Simulation summary

DFT (r2SCAN) run on EuNi2As2 (space group I4/mmm) finished: phonon free energy F_ph(50 K) = 26 meV atom⁻¹, phonon free energy F_ph(100 K) = 21 meV atom⁻¹, phonon free energy F_ph(200 K) = -1 meV atom⁻¹, phonon free energy F_ph(298 K) = -34 meV atom⁻¹, phonon free energy F_ph(600 K) = -180 meV atom⁻¹, phonon free energy F_ph(1000 K) = -433 meV atom⁻¹
r2SCAN+rVV10 run on CuIn5Se8 (space group P-42m) finished: one-dimensional r.m.s. amplitude of vibration of copper atoms at 0 K = 0.058 Å, one-dimensional r.m.s. amplitude of vibration of indium atoms at 0 K = 0.043 Å, one-dimensional r.m.s. amplitude of vibration of selenium atoms at 0 K = 0.046 Å